First-principles data

[r2SCAN] MoW3 [P4/nmm]: calculated bandgap energy = 0.00 eV
[HSEsol] ZrNiGe [P63mc], (10-10) surface, 10.6 Å film: calculated bandgap energy = 0.00 eV
[HSE06] AgAu3Hg2O8 [P-1]: calculated bandgap energy = 1.80 eV
[HSE06] Zr2RuPd [P4/mmm]: calculated bandgap energy = 0.00 eV
[HSE06] UO3 (uranium trioxide) [P2_12_12_1], (100) face, 13.0 Å film: calculated bandgap energy = 3.68 eV; vs lab value: bulk UO3 (phase not stated): band gap = 2.3 eV
[optB88-vdW] PtTeSe3S [P1] (remark: doubtful: the gap is so narrow that the bands may be crossed or inverted): calculated bandgap energy = 0.12 eV
[N12-SX] Ag2O6TeZn2(010) [C2/m], 4.6 Å film: calculated bandgap energy = 2.54 eV
[HSE06] Ag3LaZn2(10-10) [P6_3/mmc], 7.9 Å film: calculated bandgap energy = 0.00 eV